DFT results

Task: estimate the PET-OMat-S (machine-learned potential) result for TiNi5 (C2/m).
Answer: shear modulus (VRH average) 75.89 GPa, aggregate Young's modulus Y (VRH) 201.1 GPa, Hill-averaged Poisson ratio 0.325, speed of sound (longitudinal, polycrystalline) 5.941 km s⁻¹, polycrystalline transverse sound velocity 3.027 km s⁻¹ and θ$_D$ from elastic constants 448.6 K

Task: estimate the PBEsol+SOC result for Mn$_2$AgAl$_3$ (P4/mmm) (-4.5% uniaxial strain along [001]).
Answer: net spin moment 0.62 μB per atom

Q: What does DFT-r2SCAN give for Y$_2$Al$_3$Si$_2$ (C2/m)?
A: The θ$_D$ from elastic constants is 524.7 K.

Q: What does rev-vdW-DF2 give for Ti$_2$PtS$_6$ (P$\bar{3}$m1) (on the lattice of Hf2PtS6) (remark: doubtful: a control may not isolate what it is meant to, or may not be quite as described)?
A: The single-crystal elastic constant C44 is 10.82 GPa.

Task: estimate the DFT-r2SCAN result for CaAu$_4$In$_2$ (I4/mmm) (-3% biaxial strain in the (100) plane, other dimensions held).
Answer: near-Fermi-level density of states (DOS, window half-width ≈ 0.2 eV) 0.272 states/eV per atom, E(ε) − E(0) 25.88 meV atom⁻¹ and average in-plane stress (σ$_{xx}$ + σ$_{yy}$)/2 (tensile > 0) -7.262 GPa

Task: estimate the DFT-PBEsol result for LiBiSi2O6 (R3).
Answer: E$_{form}$ -2.17 eV/atom

Q: What does vdW-DF-cx give for 3R-NbS$_2$ (R3m) (at 1 GPa)?
A: The near-Fermi-level density of states (DOS, window half-width ≈ 0.2 eV) is 0.915 states/eV per atom and the ⟨v$_F$⟩ is 2.403 10⁵ m/s.

Q: What does MACE-MPA-0 (machine-learned potential) give for La2MnO4 (I4/mmm)?
A: The shear modulus (VRH average) is 26.29 GPa, the aggregate Young's modulus Y (VRH) is 73.11 GPa, the highest Gamma-point phonon wavenumber of the calculated cell is 572.6 1/cm and the Hill-averaged Poisson ratio is 0.391.

Task: estimate the TPSS result for VNbWRu$_3$ (P4mm).
Answer: near-Fermi-level density of states (DOS, window half-width ≈ 0.2 eV) 0.944 states/eV per atom

Q: What does DFT-PBEsol give for Fe$_4$Co$_2$PdNi (P4mm) (at 2 GPa)?
A: The net spin moment is 1.91 μB per atom.

Task: estimate the WC result for Zr$_2$GeSiO$_8$ (I$\bar{4}$) (remark: doubtful: it includes the strain energy of another functional's geometry).
Answer: E$_{form}$ -2.89 eV/atom

Q: What does DFT-r2SCAN give for V2O5 (I4/mmm)?
A: The electron effective mass is 0.96 m0.

Task: estimate the DFT-r2SCAN result for LiSnNO (Pmmn).
Answer: average volume per atom 10.6 Å³/atom

Q: What does SevenNet-l3i5 (machine-learned potential) give for CoNb$_6$ (I4/mmm)?
A: The single-crystal elastic constant C44 is 13.82 GPa, the Hill-averaged Poisson ratio is 0.436, the speed of sound (longitudinal, polycrystalline) is 4.924 km s⁻¹, the polycrystalline transverse sound velocity is 1.653 km s⁻¹ and the θ$_D$ from elastic constants is 216.9 K.

Task: estimate the WC result for Ag2BiGaSe4 (P-1) (C2/m order).
Answer: near-Fermi-level density of states (DOS, window half-width ≈ 0.4 eV) 0.251 states/eV per atom

Q: What does r2SCAN+rVV10 give for CoPdZrSi$_2$ (F222) (remark: doubtful: it includes the strain energy of another functional's geometry)?
A: The E$_{form}$ is -0.76 eV/atom.